Simulation summary

Q: What does DFT-LDA give for molybdenum (Mo) (-0.75% biaxial strain in the (111) plane)?
A: The density of states within about 0.2 eV of the Fermi level is 0.629 states/eV per atom and the mean Fermi velocity is 7.902 10⁵ m/s.

Q: What does PET-OMat-S (machine-learned potential) give for TaCo4Al5 (space group P4/mmm)?
A: The energy of formation is -0.53 eV per atom.

Q: What does HSE give for Be2HgZnS4 (space group Cm)?
A: The theoretical smallest direct gap is 2.849 eV.

Q: What does MACE-MPA-0 (machine-learned potential) give for Zr2AlO5 (space group Cmcm)?
A: The bulk modulus is 145 GPa.